Crystal & Symmetry & Functional & ε′(633 nm) & Imaginary part of the dielectric function at 633 nm \\
\hline
ZrPtIn5 & P4/mmm & r²SCAN & 0.72 & 21 \\
Mg14AgGa & Amm2 & r²SCAN & -33 & 10 \\